Calculations on a (101) slab of platinum monoxide (PtO) (space group P42/mmc, tetragonal) with PBEsol yield a work function of 5.66 eV.
Calculations on a (0001) slab of Hf3Ti2Ge3 (space group P63/mcm, hexagonal) with r2SCAN yield a work function of 3.35 eV.
Calculations on a (121) slab of Nb6Si5 (space group Ibam, orthorhombic) with r2SCAN yield a work function of 4.01 eV.
With r2SCAN, we obtain for a (102) slab of Mg2AgIn (space group P4/mmm, tetragonal) a work function of 3.97 eV.